First-principles data

Within PBE+D3(BJ), the point defect V_Mo^0 (next to 6 Se) in ordered W0.25Mo0.75SSe (space group P3m1) (36 atoms per supercell) (remark: doubtful) is found to have a total spin magnetic moment of the cell of 0.140 μB and a maximum site-projected spin moment of 0.016 μB.
The point defect Ge_As (site 2 of 2) in Li7VAs4 (space group C2/c) (sublattice concentration 1/8) was studied in PBEsol (remark: doubtful), where its total spin magnetic moment of the cell equals 0.412 μB and its maximum site-projected spin moment equals 0.042 μB.
A neutral Se-on-Bi antisite in NaBiSe2 (space group R3m) (32-atom cell) was studied in LDA (remark: doubtful), where its total spin magnetic moment of the cell equals 0.004 μB and its maximum site-projected spin moment equals 0.001 μB.
Within LDA, Fe substituting for Mn in MnCr2S4 (space group I41/amd) (1 in 4) (remark: doubtful: the moment doesn't fit the electron count, so bands are partly filled on this k-mesh) is found to have a total spin magnetic moment of the cell of 31.28 μB and a maximum site-projected spin moment of 3.542 μB.
The point defect V_Bi^0 (site 3 of 4) in Bi2SbTe3 (space group P3m1) (36 atoms per supercell) was studied in PBE+D3 (remark: doubtful: the moment doesn't fit the electron count, so bands are partly filled on this k-mesh), where its total spin magnetic moment of the cell equals 0.628 μB and its maximum site-projected spin moment equals 0.076 μB.
Within PBEsol, the point defect Zr_Al (next to 2 Br, 1 Cl and 1 P) in Al2PCl2Br (space group P2/m) (sublattice concentration 1/8) is found to have a total spin magnetic moment of the cell of 0.999 μB and a maximum site-projected spin moment of 0.558 μB.
Within PBE+D3, a neutral N vacancy in Ge3N4 (space group I-43d) (28-atom cell) (remark: doubtful: the moment doesn't fit the electron count, so bands are partly filled on this k-mesh) is found to have a total spin magnetic moment of the cell of 0.892 μB and a maximum site-projected spin moment of 0.065 μB.
Within vdW-DF-C09, the point defect S_Cl (site 4 of 8) in ordered Mg0.25Zn0.75Cl2 (space group P1) (sublattice concentration 1/16) is found to have a total spin magnetic moment of the cell of 1 μB and a maximum site-projected spin moment of 0.777 μB.